DFT results

GGA-PBEsol predicts that the band of the symmetric Hf-O stretch of O bonded to C and Hf (one mode per cell) at the reacting site after the step O-Hf(OMe)3* → O-HfH(OMe)2* + H2C=O (earlier: Hf(OMe)4 monomer binds at O-H and loses OMe as MeOH) on (101)-oriented alpha-cristobalite SiO2 with 4.9 Q3 Si-OH surface sites per nm² (1.6 nm² cell) (remark: not checked against measurements; another conformer than in r2SCAN+rVV10; the product may have lower forms; less sure, as it couples to atoms that were held) has an infrared intensity (per cell, field normal to the surface) of 11 km/mol.

GGA-PBEsol predicts that the band of the bend of NH bonded to Hf and Si (mixed with the N-C stretch of CH3 bonded to N; 2 modes per cell) at the reacting site after the step N-H* + Hf(NEtMe)4 → N-Hf(NEtMe)3* + HNEtMe on Si(100)-(2×1) with 0.5 ML NH2 and 0.5 ML H (one of each on every dimer, NH2 all on one side of the row) (1.2 nm² cell) (remark: not checked against measurements; the product may have lower forms) has an infrared intensity (per cell, field normal to the surface) of 51 km/mol.